PaHBr6 (P-1)
functional: r²SCAN+rVV10
mean atoms-in-molecules (AIM) basin volume for Pa: 19.1 Å^3
mean atoms-in-molecules (AIM) basin volume for H: 3.7 Å^3
mean atoms-in-molecules (AIM) basin volume for Br: 38.0 Å^3

CoFeYB2 (I-4m2)
functional: r²SCAN
mean atoms-in-molecules (AIM) basin volume for Y: 14.2 Å^3
mean atoms-in-molecules (AIM) basin volume for Fe: 11.5 Å^3
mean atoms-in-molecules (AIM) basin volume for Co: 11.7 Å^3
mean atoms-in-molecules (AIM) basin volume for B: 11.3 Å^3

In3PtY3Si2 (P-62m)
functional: r²SCAN
mean atoms-in-molecules (AIM) basin volume for Y: 16.4 Å^3
mean atoms-in-molecules (AIM) basin volume for Pt: 26.0 Å^3
mean atoms-in-molecules (AIM) basin volume for In: 21.7 Å^3
mean atoms-in-molecules (AIM) basin volume for Si: 27.3 Å^3

In5Li2 (P4/mbm)
functional: r²SCAN
mean atoms-in-molecules (AIM) basin volume for Li: 3.9 Å^3
mean atoms-in-molecules (AIM) basin volume for In: 30.4 Å^3

SnIn6Mg2 (C2/m)
functional: r²SCAN
mean atoms-in-molecules (AIM) basin volume for Mg: 8.0 Å^3
mean atoms-in-molecules (AIM) basin volume for In: 29.4 Å^3
mean atoms-in-molecules (AIM) basin volume for Sn: 38.2 Å^3

Nb4Ti3Ba8O24 (P3m1)
functional: r²SCAN
mean atoms-in-molecules (AIM) basin volume for Ba: 21.8 Å^3
mean atoms-in-molecules (AIM) basin volume for Ti: 6.9 Å^3
mean atoms-in-molecules (AIM) basin volume for Nb: 9.1 Å^3
mean atoms-in-molecules (AIM) basin volume for O: 13.3 Å^3

Mn2Cs3I8 (R-3m)
functional: r²SCAN+U+rVV10
mean atoms-in-molecules (AIM) basin volume for Cs: 41.8 Å^3
mean atoms-in-molecules (AIM) basin volume for Mn: 15.7 Å^3
mean atoms-in-molecules (AIM) basin volume for I: 55.1 Å^3

W3Nb13 (Amm2)
functional: r²SCAN
mean atoms-in-molecules (AIM) basin volume for Nb: 17.0 Å^3
mean atoms-in-molecules (AIM) basin volume for W: 20.1 Å^3

In8PtY2 (P4/mmm)
functional: r²SCAN
mean atoms-in-molecules (AIM) basin volume for Y: 17.2 Å^3
mean atoms-in-molecules (AIM) basin volume for Pt: 24.9 Å^3
mean atoms-in-molecules (AIM) basin volume for In: 25.3 Å^3

Cs2U2S5 (Cmce)
functional: r²SCAN+rVV10
mean atoms-in-molecules (AIM) basin volume for Cs: 35.9 Å^3
mean atoms-in-molecules (AIM) basin volume for U: 19.0 Å^3
mean atoms-in-molecules (AIM) basin volume for S: 27.4 Å^3

C16H20CuN14 (P-1)
functional: r²SCAN+rVV10
mean atoms-in-molecules (AIM) basin volume for Cu: 10.3 Å^3
mean atoms-in-molecules (AIM) basin volume for C: 7.3 Å^3
mean atoms-in-molecules (AIM) basin volume for N: 15.5 Å^3
mean atoms-in-molecules (AIM) basin volume for H: 5.1 Å^3

NaKGeO3 (Pna21)
functional: r²SCAN
mean atoms-in-molecules (AIM) basin volume for K: 19.1 Å^3
mean atoms-in-molecules (AIM) basin volume for Na: 8.5 Å^3
mean atoms-in-molecules (AIM) basin volume for Ge: 8.1 Å^3
mean atoms-in-molecules (AIM) basin volume for O: 17.2 Å^3

V2Bi4O11 (P-1)
functional: r²SCAN
mean atoms-in-molecules (AIM) basin volume for Bi: 18.3 Å^3
mean atoms-in-molecules (AIM) basin volume for V: 7.4 Å^3
mean atoms-in-molecules (AIM) basin volume for O: 14.7 Å^3

Zn13Rh (C2/m)
functional: r²SCAN
mean atoms-in-molecules (AIM) basin volume for Rh: 17.1 Å^3
mean atoms-in-molecules (AIM) basin volume for Zn: 14.0 Å^3

SmB7O16H8 (P-1)
functional: r²SCAN+rVV10
mean atoms-in-molecules (AIM) basin volume for Sm: 14.7 Å^3
mean atoms-in-molecules (AIM) basin volume for H: 1.7 Å^3
mean atoms-in-molecules (AIM) basin volume for B: 1.3 Å^3
mean atoms-in-molecules (AIM) basin volume for O: 15.2 Å^3

PaBiS4 (P2/m)
functional: r²SCAN+rVV10
mean atoms-in-molecules (AIM) basin volume for Bi: 22.4 Å^3
mean atoms-in-molecules (AIM) basin volume for Pa: 19.0 Å^3
mean atoms-in-molecules (AIM) basin volume for S: 30.6 Å^3

YScV2O8 (I-4m2)
functional: r²SCAN
mean atoms-in-molecules (AIM) basin volume for Y: 11.6 Å^3
mean atoms-in-molecules (AIM) basin volume for Sc: 8.7 Å^3
mean atoms-in-molecules (AIM) basin volume for V: 7.4 Å^3
mean atoms-in-molecules (AIM) basin volume for O: 14.4 Å^3

Ti4C2ON (P2/m)
functional: r²SCAN
mean atoms-in-molecules (AIM) basin volume for Ti: 7.9 Å^3
mean atoms-in-molecules (AIM) basin volume for C: 12.2 Å^3
mean atoms-in-molecules (AIM) basin volume for O: 11.0 Å^3
mean atoms-in-molecules (AIM) basin volume for N: 11.9 Å^3

IrCoMg4La2 (Amm2)
functional: r²SCAN
mean atoms-in-molecules (AIM) basin volume for La: 26.6 Å^3
mean atoms-in-molecules (AIM) basin volume for Mg: 12.2 Å^3
mean atoms-in-molecules (AIM) basin volume for Co: 38.6 Å^3
mean atoms-in-molecules (AIM) basin volume for Ir: 44.0 Å^3

U3ScNa4N8 (R-3m)
functional: r²SCAN
mean atoms-in-molecules (AIM) basin volume for Na: 8.9 Å^3
mean atoms-in-molecules (AIM) basin volume for Sc: 9.7 Å^3
mean atoms-in-molecules (AIM) basin volume for U: 15.9 Å^3
mean atoms-in-molecules (AIM) basin volume for N: 16.9 Å^3

ZrVGa (Pnma)
functional: r²SCAN
mean atoms-in-molecules (AIM) basin volume for Zr: 15.9 Å^3
mean atoms-in-molecules (AIM) basin volume for V: 14.8 Å^3
mean atoms-in-molecules (AIM) basin volume for Ga: 22.1 Å^3

InAu6Ag5 (Immm)
functional: r²SCAN
mean atoms-in-molecules (AIM) basin volume for Ag: 16.0 Å^3
mean atoms-in-molecules (AIM) basin volume for Au: 19.4 Å^3
mean atoms-in-molecules (AIM) basin volume for In: 15.7 Å^3

Ba2Gd2Co4O11 (P2/m)
functional: r²SCAN+U
mean atoms-in-molecules (AIM) basin volume for Ba: 21.1 Å^3
mean atoms-in-molecules (AIM) basin volume for Gd: 13.9 Å^3
mean atoms-in-molecules (AIM) basin volume for Co: 8.1 Å^3
mean atoms-in-molecules (AIM) basin volume for O: 11.8 Å^3

Mg2SrSi2 (I4/mmm)
functional: r²SCAN
mean atoms-in-molecules (AIM) basin volume for Sr: 20.2 Å^3
mean atoms-in-molecules (AIM) basin volume for Mg: 7.1 Å^3
mean atoms-in-molecules (AIM) basin volume for Si: 39.1 Å^3